Computed values

With r2SCAN+rVV10, we obtain for rhombohedral ZnTiO3 (0001)/hexagonal MoS2 (0001) an interfacial work of separation of 0.534 J/m², a minimum distance across the interface d_min of 2.60 Å and an interface dipole potential step ΔV of 0.566 eV.
Calculations on fcc Al (111)/hexagonal Cd (0001) with r2SCAN+rVV10 yield an interfacial work of separation of 1.09 J/m², a minimum distance across the interface d_min of 2.87 Å and a contact potential Vc of 0.391 eV.
With r2SCAN+rVV10, we obtain for trigonal CaI2 (0001)/hexagonal MgTe (10-10) an interfacial work of separation of 0.174 J/m², a minimum distance across the interface d_min of 3.48 Å and an interface dipole potential step ΔV of -0.828 eV.
With r2SCAN+rVV10, we obtain for antifluorite K2Te (111)/hexagonal perovskite Ba5Ta4O15 (0001) an interfacial work of separation of 0.884 J/m², a minimum distance across the interface d_min of 2.74 Å and an interface dipole potential step ΔV of 0.779 eV.
With r2SCAN+rVV10, we obtain for cubic Mg2Ge (110)/rhombohedral RbLaO2 (10-14) an interfacial work of separation of 0.839 J/m², a minimum distance across the interface d_min of 1.95 Å and an interface dipole potential step ΔV of 2.74 eV.
With r2SCAN+rVV10, we obtain for P42/nmc ZrO2(100) on F-43m CdTe(110) an interfacial work of separation of 0.682 J/m², a minimum distance across the interface d_min of 2.23 Å and an interface dipole potential step ΔV of -0.989 eV.
Calculations on P-3m1 SnS2(0001) on R-3m Sb2Te3(0001) with r2SCAN+rVV10 yield an interfacial work of separation of 0.231 J/m², a minimum distance across the interface d_min of 3.58 Å and an interface dipole potential step ΔV of 0.469 eV.
With r2SCAN+rVV10, we obtain for P6/mmm TaB2(10-11) on Pnma MgB4(100) (remark: this method failed a lab check: work of separation) an interfacial work of separation of 1.70 J/m².
With r2SCAN+rVV10, we obtain for cubic Fe (110)/antifluorite K2Te (110) (remark: this method failed a lab check: work of separation) an interfacial work of separation of 1.05 J/m².
Calculations on orthorhombic YAlO3 (001)/cubic Y2O3 (110) with r2SCAN+rVV10 yield an interfacial work of separation of 2.13 J/m², a minimum distance across the interface d_min of 2.16 Å and an interface dipole potential step ΔV of 2.14 eV.
Calculations on Fm-3m Au(100) on I4/mmm SnF4(001) with r2SCAN+rVV10 (remark: this method failed a lab check: work of separation) yield an interfacial work of separation of 0.388 J/m².
With r2SCAN+rVV10, we obtain for rock-salt HoAs (100)/cubic ScF3 (100) (remark: this method failed a lab check: work of separation) an interfacial work of separation of 0.555 J/m².